DFT results

Q: What does HSE06 ΔSCF on r2SCAN+rVV10 geometries give for an S atom (in F3S; bonded to 3 F, and to Ge of the surface) of reacted SF4 (split into F3S (on Ge) and F (on Si)) on Si₀.₅Ge₀.₅(100)-(2×1):H with one H per dimer atom (coverage 0.82 per nm²) (remark: not checked against measurements; one random arrangement of the alloy; other products may be lower; less sure, as electrons probably drifted into a level that the hole pulls down)?
A: The S 2p3/2 BE shift from S with 4 bonded F neighbors in SF₄ vapor is -6.46 eV.

Q: What does PBEsol on HSE06 geometries give for a nitrogen self-interstitial neighboring a germanium-for-gallium substitution in alpha-GaN (charge +1, spin 1/2, about C1 symmetry, nucleus: Ge with 4 N at 1.80 to 1.88 Å, part of the defect, 2.66 Å from the atom with the most spin) (remark: the isotropic part lacks core polarization)?
A: The isotropic component of the germanium-73 hyperfine tensor is -18.0 MHz and the b(⁷³Ge) (hyperfine tensor with A∥ = a + 2b) is -2.15 MHz.